Simulation summary

Within optB88-vdW//rev-vdW-DF2, the elementary step SiBrN(CH₃)₂(ad) → N(CH₃)₂(ad) + SiBr(ad) on TiSi(210) terminated by Si atoms (axis order b < c < a) (remark: not checked against measurements) is found to have a ΔE_r (each adsorbed species calculated separately) of 0.54 eV.
The reaction PH2* → PH* + H* (decomposition of an adsorbed fragment; the group's H moves to a surface Si atom that is two bonds from its site, and its P atom bonds to a surface Ge atom that is two bonds from its site) at the two atoms of one dimer (Si-PH2 and Si-H) on otherwise clean Si(001)-2×1, with one Ge atom in the nearest like top site that isn't bonded to the site (2.36 nm² cell) was studied in r2SCAN+rVV10 (remark: a bare dimer is flat rather than buckled in some state; its electronic state is in doubt), where its change in zero-point energy on reaction equals 0.00 eV.
Within DFT-PBEsol, O on N's site in a stack of orthorhombic Hf0.5Zr0.5O2 between TiN(111) electrodes with 5.6 more O per nm² (3.5 Å inside the electrode from interface 1, at a site bonded to 6 Ti, 6.3×10¹³ per cm²) (remark: one site in one model; not checked against measurements) is found to have a defect formation energy at the electrode Fermi level, referenced to O₂ and N₂ molecules of -1.78 eV.
Within r2SCAN with HSE06 band edges + a polaron self-interaction correction, the Ti_Sn defect in tetragonal rutile tin dioxide (remark: this method missed its lab check on levels) is found to have a zero-phonon energy for electron capture at a centre of charge +1 of 2.51 eV, a Franck–Condon shift for electron capture at charge +1 of 1.01 eV, a mean energy of the phonons coupled to electron capture by a center of charge +1 of 53 meV, a lower bound on the electron–phonon coupling strength (Huang–Rhys S) for electron capture at defect charge +1 of 19.0, a classical CC-diagram barrier to nonradiative electron trapping by a defect of charge +1 of 0.56 eV and a PL band width W(300 K) for electron capture by the +1 state of 0.62 eV.
the reaction NH3* + O* → NH2* + OH* on Ni/Si-terminated NiSi(010) (axes b < a < c) was studied in harmonic transition-state theory on RPBE//rev-vdW-DF2, where its log10 of the forward rate constant in s⁻¹ at 200 °C, per site at unit coverages equals 7.4, its log10 of the forward rate constant in s⁻¹ at 300 °C, per site at unit coverages equals 8.2, its log10 of the forward rate constant in s⁻¹ at 400 °C, per site at unit coverages equals 8.8 and its common logarithm of the rate constant of the back reaction in s⁻¹ per site, at 300 °C and unit coverages equals 9.2.
CCH₂CHC(a) → CCHCHC(a) + H(a) on the Ir(111) facet was studied in r2SCAN+rVV10//rev-vdW-DF2 (remark: the same calculation in rev-vdW-DF2 missed its lab check), where its forward activation barrier from the adsorbed reactant equals 0.75 eV.
a single aluminum adatom at an A-type step, with its square microfacet, on Ru(0001) was studied in DFT-PBEsol, where its distance to the nearest Ru atom at the step's foot equals 2.52 Å, its Bader charge at the step's foot equals 1.21 e and its Hirshfeld spin moment, absolute value, at the step's foot equals 0.00 μB.
a short-circuited SrRuO₃/BaTiO₃/SrRuO₃ (001) capacitor with a tetragonal P4mm film and RuO₂-terminated electrodes (17 cation planes thick, ending in BaO, cubic perovskite SrRuO3 strained to fit the film, abrupt single-domain model, at the interface that the polarization points toward) was studied in r2SCAN+rVV10 (remark: not checked against measurements), where its 2D density of O(film)···Ru(electrode) close contacts equals 6.4 per nm², its shortest O(film)–Ru(electrode) distance equals 2.05 Å, its mean separation of film O and electrode Ru atoms in contact across the interface equals 2.05 Å, its 2D density of Ba(film)···O(electrode) close contacts equals 25.4 per nm², its shortest Ba(film)–O(electrode) distance equals 2.81 Å and its mean separation of film Ba and electrode O atoms in contact across the interface equals 2.81 Å.
Within r2SCAN+rVV10, a single Ru atom adsorbed on TiN(111) with a monolayer of NH in the positions the next N layer would occupy (remark: an idealized termination) is found to have an adatom–H bond length (shortest) at the lowest-barrier diffusion transition state of 1.61 Å, a Δz from the clean surface's topmost atom, at the saddle point of the hop with the lowest activation energy of 0.27 Å, a q_Bader at the saddle point of the easiest hop of 0.69 e and an abs(μ_spin) on the adatom (Hirshfeld, easiest-hop saddle) of 0.21 μB.
Hf(OMe)4 adsorbed on W(110), with half a layer of O in threefold hollows (2×1) (coverage 0.88 per nm², intact) was studied in rev-vdW-DF2 (remark: not checked against measurements; counts from the monomer, though the vapour can be largely dimers), where its ΔE_ads (negative means binding) equals -2.13 eV.
Within DFT-r2SCAN, an O atom (bonded to 3 In and 1 Zn; 3.35 Å from the defect) at an O vacancy (charge +2; the missing O was bonded to 3 In; nearest metals In at 2.2 Å, In at 2.3 Å, In at 2.6 Å, Ga at 3.3 Å and Zn at 3.7 Å) in amorphous InGaZnO4 of low density (4.75 g/cm³) (remark: not checked against measurements; a learned potential made the glass; includes a lasting rearrangement of the glass; without the cell's charged background, about 0.2 eV higher per unit of positive charge; with the core hole its sign may differ) is found to have an O 1s XPS binding energy shift (initial-state approximation) referenced to the mean of all O sites in the defect-free film of 0.51 eV and an O 1s binding energy shift in the initial-state approximation, relative to the same atom without the defect of 0.40 eV.
the reaction AlH(Cp)* → Al(Cp)* + H* on Al-terminated Al3Ti(110) was studied in r2SCAN+rVV10//rev-vdW-DF2 (remark: the same calculation in rev-vdW-DF2 missed its lab check), where its forward activation barrier from the adsorbed reactant equals 0.36 eV.
the product complex of the gas-phase ligand exchange Ru(Me-amd)2(CO)2 + BH3 → RuH(Me-amd)(CO)2 + BH2N(C(CH3)(NCH3))(CH3) (singlet; Me-amd: N,N'-dimethylacetamidinate) was studied in PW6B95-D3(BJ)//ωB97X-D3(BJ) (remark: not checked against measurements), where its relative enthalpy at 298 K (vs. separated reactants) equals -299.0 kJ/mol.
Within DFT-r2SCAN, an O atom (bonded to 3 In and 1 Zn; 2.70 Å from the defect) at an O vacancy holding one H (charge +1; as H on metal; the missing O was bonded to 3 In and 1 Zn; nearest metals Zn at 2.0 Å, In at 2.2 Å, In at 2.2 Å, In at 2.7 Å and Zn at 3.3 Å) in a-In-Zn-O (cation ratio In:Zn = 1:1) (remark: such values missed their lab check; a learned potential made the glass; the sign means little, as η is near 1) is found to have a nuclear quadrupole coupling constant C_Q of ¹⁷O of -1.42 MHz and a quadrupole asymmetry parameter η of 0.97.
Within r2SCAN-D4//PBE0-D3(BJ), the gas-phase reaction P(NiPr2)3 → P(NHiPr)(NiPr2)2 + propene (remark: not checked against measurements) is found to have an enthalpy change of the reaction at 298 K of 34.5 kJ/mol.
Within r2SCAN+rVV10, MnCp2 adsorbed on α-cristobalite SiO2(101) with 4.9 single silanols per nm² (coverage 0.61 per nm², intact) is found to have a minimum Mn-O distance between adsorbate Mn and surface O of 2.61 Å, a largest change in Mn–C bond distance upon adsorption of 0.140 Å and a largest C-C bond length change, adsorbed minus free molecule of -0.012 Å.
the reaction Ti(C6H6)2* → Ti(cyclo[CCHCHCHCHCH])(C6H6)* + H* on Si-terminated C54-TiSi2(111) precovered with 15.4 Si per nm² (1.82 nm² cell) was studied in optB88-vdW//rev-vdW-DF2 (remark: the same calculation in rev-vdW-DF2 missed its lab check on clean surfaces' barriers; the surface itself rearranges; the layer rearranges into a lower form than its reference; the barrier may be too high, as the path starts above the reactants' lowest state; the layer is metastable; the barrier may be too low, as DFT didn't follow the whole path), where its reverse barrier height, E_b,rev, from products at infinite separation on the surface equals 2.54 eV.
Within PBE0-D3(BJ)//ωB97X-D3(BJ), the gas-phase ion-pair formation e⁻ + Si(vinyl)F3 → Si(vinyl)F2⁺ + F⁻ + e⁻ (remark: not checked against measurements) is found to have a thermodynamic threshold (T = 0 K) of 11.04 eV.
gaseous Ta(SH)5⁺ (doublet, cation of: pentakis(sulfanyl)tantalum) was studied in ωB97X-D3(BJ), where its minimum Ta–S distance between central atom and ligand equals 2.307 Å, its max. central atom-ligand distance d(Ta-S) equals 2.503 Å, its smallest angle between two Ta–S bonds at the same Ta atom equals 64 ° and its largest angle subtended at Ta by two S atoms equals 144 °.
Within r2SCAN+rVV10//rev-vdW-DF2, the reaction Cu(CH3C(O)CHC(CH2)O)* → Cu* + CH3C(O)CHC(CH2)O* on Al-terminated θ-CuAl2(001) (remark: the same calculation in rev-vdW-DF2 missed its lab check) is found to have a forward activation barrier from the adsorbed reactant of 0.28 eV.
Within transition-state theory on HSE06-D3(BJ)//r2SCAN+rVV10, the reaction O-H* + Hf(MeCp)2Me(OMe) → O-Hf(MeCp)2(OMe)* + CH4 (Hf(MeCp)2Me(OMe) = methoxo(methyl)bis(methylcyclopentadienyl)hafnium) on amorphous TiO₂ with 4.1×10¹⁴ OH/cm² (1.46 nm² cell, gas at 10 Pa) (remark: r2SCAN+rVV10 missed its lab check on sticking probabilities; one patch of a glass that a learned potential made) is found to have a log10 of the forward rate constant from the adsorbed state (s⁻¹) at 250 °C of 9.4.
AlCl on hydroxylated α-Al₂O₃(0001) with 15.3 bridging OH per nm² (coverage 0.73 per nm², intact) was studied in RPBE-D3//r2SCAN+rVV10 (remark: not checked against measurements; partly dissociated, with a bond stretched by over 18%), where its ΔE_ads (negative means binding) equals -0.95 eV.
The Oᵢ defect in monoclinic zirconia (P2₁/c) (charge +1, spin 1/2, about C1 symmetry, nucleus: O with 1 O at 1.36 Å and 3 Zr at 2.19 to 2.79 Å, part of the defect and with the most spin) was studied in r2SCAN on HSE06 geometries (remark: this charge is never the stable one; the sign means little, as η is near 1), where its ¹⁷O quadrupolar coupling constant C_Q equals 13.6 MHz.
Within CCSD(T)//ωB97X-D3(BJ), the reaction CFBr₂(g) + e⁻ → CFBr⁻(g) + Br(g) (remark: not checked against measurements) is found to have a thermodynamic threshold (T = 0 K) of 0.56 eV.
Within r2SCAN-D4//ωB97X-D3(BJ), the reaction RuF₂(CO)₄(g) + e⁻ → RuF(CO)₄⁻(g) + F(g) (remark: not checked against measurements) is found to have a thermodynamic threshold (T = 0 K) of 1.19 eV.
Within ωB97X-D3(BJ), gaseous SiHCl2I⁻ (doublet, anion of: dichloroiodosilane) is found to have a largest Cl–Si–H bond angle of 103 °, a smallest Cl–Si–I bond angle of 100 °, a largest Cl–Si–I bond angle of 154 ° and an angle between the Si–H and Si–I bonds of 94 °.
Within r2SCAN+rVV10//rev-vdW-DF2, TaBr3 adsorbed on Si-terminated TaSi2(10-12) (remark: the same calculation in rev-vdW-DF2 missed its lab check; the surface itself rearranges) is found to have a binding energy to the surface (negative if bound) of -4.74 eV and an energy of formation from Ta(s), HBr(g) and H₂(g) of -4.93 eV.
Within ωB97X-D3(BJ), the gas-phase reaction Hf(N(CH3)2)3Cp + SiH(NH2)3 → HfH(N(CH3)2)2Cp + Si(NH2)3(N(CH3)2) (second reactant: a molecular model of a hydride on nitride; surface modeled: silicon nitride) is found to have a relative entropy ΔS of the singlet TS in step 2 of 2 at 298 K and 1 bar (separated reactants as zero) of -244.8 J/(mol K) and a ZPE(TS) − ΣZPE(separated reactants) for step 2 of 2 on the singlet path of 15.1 kJ/mol.
The Cᵢ defect in Si (silicon) (charge +1, spin 1/2, about C2v symmetry, nucleus: Si with 1 C at 1.77 Å and 2 Si at 2.29 Å, 1.77 Å from the atom with the most spin) was studied in DFT-HSE06 (remark: the isotropic part lacks core polarization), where its isotropic hyperfine constant a(²⁹Si) equals 40.4 MHz and its axial component b of the ²⁹Si hyperfine tensor (A∥ = a + 2b) equals 0.21 MHz.
one CO molecule on free-standing monolayer h-BN with a ten-atom hole (two fused rings) whose 8 rim atoms each carry one H (the relaxed defect's two sides differ, and one is called the upper) was studied in transition-state theory on RPBE-D3(0) on r2SCAN+rVV10 geometries (remark: not checked against measurements; rough, by a factor of ten or more; no tunnelling), where its per-pore rate of crossing the membrane barrier as log₁₀(r/s⁻¹), from the free gas at 25 °C and 1 bar equals 6.0 and its per-pore rate of crossing the membrane barrier as log₁₀(r/s⁻¹), from the free gas at 400 °C and 1 bar equals 6.2.
Within HSE06 on r2SCAN geometries, 3C-SiC (F-43m) with P on 3.12% of the C sites (1.5×10²¹ cm⁻³) (periodic array of neutral dopants, at the undoped r2SCAN lattice, no spin-orbit coupling) (remark: not checked against measurements) is found to have a Fermi energy referenced to the CBM (RBA, dopant-free host, same electron density) of 0.658 eV and a D(E_F) for rigid bands of the pure host at matched electron density of 3.9e+21 per eV per cm³.
Within optB88-vdW//rev-vdW-DF2, WOI₃ (Pnnm) (remark: not checked against measurements; open d shells are described poorly without a U) is found to have a formation energy from the elements (from solid W and O₂ gas and I₂ gas) of -1.03 eV per atom.